First-principles data

r²SCAN+rVV10 predicts that an O atom (in C5MoO5; bonded to C; one of 3 alike) of the adsorbed product of the step Mo(CO)6 → Mo(CO)5* + CO* on pristine W(110) (coverage 0.88 per nm²) (remark: the product may have lower forms) has a bond length O-C of 1.14 Å and a height above the adsorbate-free surface's top heavy atom of 4.0 Å.
PBE0-D3(BJ)//ωB97X-D3(BJ) predicts that the oxidative addition (OA) of gaseous HCl to gaseous Ir(acac)(CO) giving gaseous IrH(acac)Cl(CO) (acac: acetylacetonate) (remark: the same calculation in ωB97M-V missed its lab check on transition metals' reaction enthalpies) has a reaction enthalpy at 298 K of -203.4 kJ/mol.
B3LYP-D4/C-PCM with no outer waters gives aqueous [RhCl(H2O)5]²⁺ (octahedral, singlet) a O-H bond length of the most positive H of 0.976 Å, a zero-point energy of 343.6 kJ/mol and a coordination number of Rh of 6.
r²SCAN ΔSCF gives an In atom (neighbours O at 2.12, 2.14, 2.15, 2.18 and 2.18 Å; nearest metal In at 3.18 Å; 2.69 Å from the defect) at interstitial H (charge +1; as a hydroxyl; nearest metals In at 2.7 Å, In at 2.7 Å, In at 2.8 Å, In at 3.1 Å and In at 3.3 Å) in amorphous In2O3 (remark: not checked against measurements; a learned potential made the glass; includes a lasting rearrangement of the glass; without the cell's charged background, about 0.2 eV higher per unit of positive charge) a core-level In 3d binding-energy shift (relative to its element's mean in the defect-free film) of 0.60 eV.